cyclopentadienyl adsorbates on the Al/Rh-terminated RhAl(110) surface (supercell area of 1.01 nm²) was studied in optB88-vdW//rev-vdW-DF2 (remark: not checked against measurements), where its mean formation energy per adsorbate (1.0 per nm², against CH4(g) and H2(g)) equals 4.94 eV, its mean formation energy per adsorbate (2.0 per nm², against CH4(g) and H2(g)) equals 4.94 eV, its mean formation energy per adsorbate (3.0 per nm², against CH4(g) and H2(g)) equals 5.04 eV and its mean formation energy per adsorbate (4.0 per nm², against CH4(g) and H2(g)) equals 5.23 eV.
Within RPBE//rev-vdW-DF2, an adlayer of CH3O on Rh(211) (1.07 nm² cell) (remark: the surface itself rearranges) is found to have a mean formation energy per adsorbate (10.3 per nm², against CH4(g), H2O(g) and H2(g)) of 2.22 eV.